First-principles data

Crystal  Case  Theory  Remark  Effective activation Gibbs energy at 25 °C (maximum rise above the lowest preceding minimum, reactants included) [kJ/mol]
nucleophilic cleavage of the Si–Cl bond in SiH(SiH₃)₂–Cl (a cluster model for Si following a halogen etch) by the F⁻ anion in aqueous media  3 additional explicit H₂O, etchant at 1 mol L⁻¹, alternative pathway (associative) rather than the lowest found  ωB97M-V/SMD//B3LYP-D4  this method missed its lab check; rough, as a constrained structure stands in for a saddle  33.0